DFT results

With HSE06 with spin-orbit coupling, we obtain for AgCu<sub>3</sub>I<sub>4</sub> [R3m, no. 160] an offset of the lowest direct bandgap above the fundamental bandgap (HSE06 hybrid functional with spin–orbit interaction) of 0.00 eV and a SOC-induced band gap narrowing (HSE06) of 0.24 eV.
With r²SCAN, with faces that a learned potential relaxed and DFT didn't, we obtain for Ti<sub>4</sub>In<sub>2</sub>C<sub>3</sub> [P-3m1, no. 164] a formation energy of a 5 nm nanoparticle from MLIP-relaxed slabs (no DFT relaxation) of -0.602 eV atom⁻¹.
With r2SCAN, we obtain for manganese germanium nitride(120) [Pna2<sub>1</sub>, no. 33] a surface energy γ of 1.7 J m-2.
With r²SCANh, we obtain for BeGa<sub>23</sub>Nb<sub>5</sub>PO<sub>48</sub> [Cm, no. 8] a ΔE<sub>f</sub> of -2.2 eV atom⁻¹.
With a calculation of effective masses (r²SCAN on HSE06's structure, without spin-orbit coupling), we obtain for BeGaSiN<sub>3</sub> [P2<sub>1</sub>, no. 4] (remark: or more) a largest principal effective mass of holes of 50 mₑ.
Calculations on the (01-15) surface of NaNbO3 [R3c] with r²SCAN+rVV10 yield a surface energy γ of 1.2 J m-2.
With r2SCAN, we obtain for HfNbSi [I4/mmm, no. 139] a shear modulus of 66 GPa and a tensile modulus of 174 GPa.
With PBEsol, we obtain for Mg<sub>32</sub>TeSe<sub>25</sub>S<sub>6</sub>(11-21) [P-6m2, no. 187] a surface energy γ of 0.6 J m-2.
Calculations on Ni<sub>4</sub>Al<sub>7</sub>Se<sub>2</sub> [R-3m, no. 166] with r2SCAN yield a ΔE<sub>f</sub> of -0.6 eV atom⁻¹.
With r2SCAN, we obtain for Zr36Cd15In3N19 [P3m1] a shear modulus of 76 GPa and a tensile modulus of 190 GPa.
With r2SCAN, we obtain for Ta3Pd [P4/nmm] a mean atomic volume of 17 Å³/atom.
Calculations on Zr<sub>2</sub>Nb<sub>2</sub>Mn<sub>3</sub>Fe<sub>3</sub>Si<sub>2</sub>(11-20) [P-6m2, no. 187] with r2SCAN yield a surface energy γ of 2.2 J m-2.
With r2SCAN, we obtain for Mg<sub>2</sub>Cu [P6<sub>2</sub>22, no. 180] a crystallographic density D<sub>x</sub> of 3.50 g/cm³, an energy relative to competing phases of -32 meV/atom, a crystal binding energy relative to isolated atoms of 2.53 eV atom⁻¹ and a N(E<sub>F</sub>) of 0.32 per eV per atom.
Calculations on CaZnF<sub>4</sub> [I4<sub>1</sub>/a, no. 88] with HSE06 yield a calculated minimum direct energy gap of 7.84 eV.
Calculations on LiInHfZrS<sub>6</sub> [C2, no. 5] with r²SCAN+rVV10 yield a mean atomic volume of 22 Å³/atom.
With r2SCAN, we obtain for Ni<sub>6</sub>Ge<sub>3</sub>Sb [C2, no. 5] a mean atomic volume of 13 Å³/atom.
Calculations on the (001) surface of Na15Sc7Ir8O30 [C2/m] with r2SCAN (remark: may be polar) yield a surface energy γ of 1.2 J m-2.
With r2SCAN, we obtain for Na<sub>7</sub>Pr<sub>16</sub>InAlRu<sub>7</sub>O<sub>48</sub> [P-1, no. 2] a crystallographic density D<sub>x</sub> of 6.45 g/cm³ and an energy relative to competing phases of 25 meV/atom.
Calculations on Cs<sub>4</sub>Cd<sub>6</sub>OS<sub>7</sub> [P1, no. 1] with r²SCANh yield a mean atomic volume of 29 Å³/atom.
With r2SCAN, we obtain for KInZr<sub>2</sub>Te<sub>4</sub> [R-3m, no. 166] a mean atomic volume of 31 Å³/atom.
Calculations on CaIn2Te2 [R-3m] with r²SCAN+rVV10 yield a crystallographic density D<sub>x</sub> of 5.45 g/cm³, an energy relative to competing phases of 56 meV/atom and a crystal binding energy relative to isolated atoms of 3.38 eV atom⁻¹.
With r²SCAN+rVV10, we obtain for Li<sub>2</sub>PbTeO<sub>6</sub> [P312, no. 149] a net spin moment of 0.0 μB/atom.
Calculations on Au3Zn [R-3m] with r2SCAN yield a net spin moment of 0.0 μB/atom.
Calculations on MnNi<sub>6</sub>Ge<sub>6</sub>(10-11) [P6/mmm, no. 191] (slab: large) with RPBE yield an E<sub>ads</sub>(H) from RPBE of -0.29 eV, a DFT-RPBE CH<sub>3</sub> adsorption energy of 0.84 eV and an E<sub>ads</sub>(H) − E<sub>ads</sub>(CH<sub>3</sub>) (RPBE) of -1.12 eV.